DFT results

We ran PBE on the (100) surface of CoNiSi4 (C2/m) (12.3 Å film) (remark: doubtful: it includes the strain energy of another functional's geometry) and found that its surface energy γ is 1.30 J/m2.